Calculated properties

| crystal | system | functional | remark | NQCC C_Q for ¹⁷O [MHz] |
|---|---|---|---|---|
| low-density a-InGaZnO$_4$ model with ρ = 5.53 g·cm⁻³ | O atom (bonded to 2 In and 1 Ga at 1.80 to 2.16 Å), pristine structure from quench run 5 | LAK on r²SCAN geometries | such values missed their lab check; a learned potential made the glass | 4.52 |